Computed values

crystal & symmetry & method & L* value & CIE 1976 a* coordinate & b* (CIELAB color) & CIELAB chroma C* \\
\hline
LaRh2SnP & P4/nmm & r²SCAN & 74 & 1 & 4 & 4 \\
Ni3Zn & Pm-3m & r²SCAN & 85 & -2 & 5 & 5 \\
Cu5Se2Te2 & C2/m & r²SCAN & 56 & 18 & 1 & 18 \\
ScFeOs & Imma & r²SCAN & 80 & 0.00 & 2 & 2 \\
Ca2Ge2Ir & C2/m & r²SCAN & 72 & -1 & -1 & 1 \\
AlBaMg2Zn4 & R-3m & r²SCAN & 88 & -2 & 1 & 2 \\
Al3CaPd3Y2 & Amm2 & r²SCAN & 74 & 6 & 4 & 7 \\
Ag3Ca2Ge2 & C2/m & r²SCAN & 79 & -1 & 2 & 3 \\
Ca2Cu3Ge2 & C2/m & r²SCAN & 80 & -2 & 5 & 5 \\
ordered Hf2.5Zr0.5C2 & C2/m & r²SCAN & 71 & 3 & 5 & 6 \\
FeLaNSi & P4/nmm & r²SCAN & 68 & 1 & 1 & 2 \\
Au4Sb4Sr3 & Immm & r2SCAN+rVV10 & 72 & -1 & 2 & 2 \\
HfRhRuSc & F-43m & r²SCAN & 73 & 0.00 & 8 & 8 \\
NaCl-type gadolinium monobismuthide & - & r2SCAN+rVV10 & 70 & 2 & 0.00 & 3 \\
CrNb2Si2 & P4/mbm & r²SCAN & 77 & 1 & 2 & 2 \\
Ir4Nb5Pt & P4/mmm & r²SCAN & 80 & -2 & -2 & 3 \\
Y5Mg4Ru & P4/mmm & r²SCAN & 76 & 2 & 1 & 2 \\
As2La6Se3Sn & C2/m & r2SCAN+rVV10 & 59 & -2 & -6 & 6 \\
Au4Y & I4/m & r²SCAN & 81 & -3 & 4 & 5 \\
MoRu & C2/m & r²SCAN & 85 & 1 & 1 & 2 \\
Hf4InS8 & R-3m & r2SCAN+rVV10 & 57 & 2 & -13 & 13 \\
AuSn3Sr2Zn4 & P-4m2 & r²SCAN & 79 & -1 & -1 & 2 \\
Au5PdZn2 & Pbam & r²SCAN & 82 & 3 & 9 & 9 \\
Fe3Pt & R-3m & r²SCAN & 80 & 0.00 & 4 & 4 \\